We ran r²SCAN on the Mg-Pd-Au-Zn compound Mg$_3$PdAu$_5$Zn$_3$ (Imm2) (remark: doubtful: the cell and its end members may not have kept one structure) and found that its ΔE$_{mix}$ vs. I4/mmm MgPd$_2$Zn and I4/mmm MgAu$_2$Zn is 0.054 meV atom⁻¹.

We ran HSE on the Mg-Pd-Au-Zn compound Mg$_3$Pd$_5$AuZn$_3$ (Imm2) (remark: doubtful: the cell and its end members may not have kept one structure) and found that its ΔE$_{mix}$ vs. I4/mmm MgPd$_2$Zn and I4/mmm MgAu$_2$Zn is 6.157 meV atom⁻¹.